isolated Cu adatom on Ta(110) whose top layer contains Sn at a fraction of 1/4
functional: transition-state theory on r2SCAN+rVV10
remark: not checked against measurements; the added element's arrangement is assumed; the prefactor is assumed, and may be tenfold off
site-exchange rate per path with a top-layer atom, 25 °C: 1.2e-07 s⁻¹
site-exchange rate per path with a top-layer atom, 100 °C: 0.00089 s⁻¹
site-exchange rate per path with a top-layer atom, 250 °C: 22 s⁻¹
site-exchange rate per path with a top-layer atom, 400 °C: 6200 s⁻¹

a single Co adatom on Cu(100) with Si in a quarter of its top layer
functional: transition-state theory on PBEsol with r2SCAN+rVV10's prefactor
remark: not checked against measurements; the adatom is metastable, as it's lower once it enters or rearranges the surface; the added element's arrangement is assumed; the prefactor is assumed, and may be tenfold off; only a scale, as the barrier is under 3 kT
site-exchange rate per path with a top-layer atom, 250 °C: 3.6e+11 s⁻¹
site-exchange rate per path with a top-layer atom, 400 °C: 6.4e+11 s⁻¹

single Mo adatom on Mo(110) with 25% of the surface-layer atoms replaced by Mn
functional: transition-state theory on PBEsol
remark: not checked against measurements; the added element's arrangement is assumed; the prefactor is assumed, and may be tenfold off
site-exchange rate per path with a top-layer atom, 25 °C: 4.8e-10 s⁻¹
site-exchange rate per path with a top-layer atom, 100 °C: 1.1e-05 s⁻¹
site-exchange rate per path with a top-layer atom, 250 °C: 1.0 s⁻¹
site-exchange rate per path with a top-layer atom, 400 °C: 570 s⁻¹

isolated Mo adatom on W(110) whose top layer contains Ge at a fraction of 1/4
functional: transition-state theory on RPBE with r2SCAN+rVV10's prefactor
remark: not checked against measurements; the adatom is metastable, as it's lower once it enters or rearranges the surface; the added element's arrangement is assumed; the prefactor is assumed, and may be tenfold off
site-exchange rate per path with a top-layer atom, 25 °C: 9e+06 s⁻¹
site-exchange rate per path with a top-layer atom, 100 °C: 1.1e+08 s⁻¹
site-exchange rate per path with a top-layer atom, 250 °C: 1.8e+09 s⁻¹
site-exchange rate per path with a top-layer atom, 400 °C: 8.3e+09 s⁻¹

isolated Mo adatom on Ru(0001) whose top layer contains Bi at a fraction of 1/4
functional: transition-state theory on PBEsol
remark: not checked against measurements; a lower route may have been missed; the adatom is metastable, as it's lower once it enters or rearranges the surface; the clean slab's structure differs between functionals; the added element's arrangement is assumed; the prefactor is assumed, and may be tenfold off
site-exchange rate per path with a top-layer atom, 25 °C: 4.5e-06 s⁻¹
site-exchange rate per path with a top-layer atom, 100 °C: 0.025 s⁻¹
site-exchange rate per path with a top-layer atom, 250 °C: 500 s⁻¹
site-exchange rate per path with a top-layer atom, 400 °C: 130000 s⁻¹

single Pt adatom on the Al(111) surface
functional: transition-state theory on RPBE with r2SCAN+rVV10's prefactor
remark: the same calculation in r2SCAN+rVV10 missed its lab check on barriers; the prefactor is assumed, and may be tenfold off
site-exchange rate per path with a top-layer atom, 25 °C: 38000 s⁻¹
site-exchange rate per path with a top-layer atom, 100 °C: 1.4e+06 s⁻¹
site-exchange rate per path with a top-layer atom, 250 °C: 8.7e+07 s⁻¹
site-exchange rate per path with a top-layer atom, 400 °C: 8.6e+08 s⁻¹

single Cu adatom on the Rh(110) surface
functional: transition-state theory on RPBE with PBEsol's prefactor
remark: the same calculation in r2SCAN+rVV10 missed its lab check on barriers; the prefactor is assumed, and may be tenfold off
site-exchange rate per path with a top-layer atom, 25 °C: 0.0010 s⁻¹
site-exchange rate per path with a top-layer atom, 100 °C: 1.3 s⁻¹
site-exchange rate per path with a top-layer atom, 250 °C: 4300 s⁻¹
site-exchange rate per path with a top-layer atom, 400 °C: 390000 s⁻¹

single Ir adatom on Ir(111) with 25% of the surface-layer atoms replaced by Au
functional: transition-state theory on RPBE with r2SCAN+rVV10's prefactor
remark: not checked against measurements; the added element's arrangement is assumed; the prefactor is assumed, and may be tenfold off
site-exchange rate per path with a top-layer atom, 25 °C: 4.4e-08 s⁻¹
site-exchange rate per path with a top-layer atom, 100 °C: 0.00042 s⁻¹
site-exchange rate per path with a top-layer atom, 250 °C: 14 s⁻¹
site-exchange rate per path with a top-layer atom, 400 °C: 4700 s⁻¹

a single Co adatom on Co(0001) with Sn in a quarter of its top layer
functional: transition-state theory on RPBE
remark: not checked against measurements; the added element's arrangement is assumed; the prefactor is assumed, and may be tenfold off
site-exchange rate per path with a top-layer atom, 25 °C: 5.1e-08 s⁻¹
site-exchange rate per path with a top-layer atom, 100 °C: 0.00047 s⁻¹
site-exchange rate per path with a top-layer atom, 250 °C: 15 s⁻¹
site-exchange rate per path with a top-layer atom, 400 °C: 4900 s⁻¹

single W adatom on the Pt(111) surface
functional: transition-state theory on PBEsol with r2SCAN+rVV10's prefactor
remark: the same calculation in r2SCAN+rVV10 missed its lab check on barriers; the prefactor is assumed, and may be tenfold off
site-exchange rate per path with a top-layer atom, 25 °C: 2.5e-09 s⁻¹
site-exchange rate per path with a top-layer atom, 100 °C: 4.7e-05 s⁻¹
site-exchange rate per path with a top-layer atom, 250 °C: 3.4 s⁻¹
site-exchange rate per path with a top-layer atom, 400 °C: 1700 s⁻¹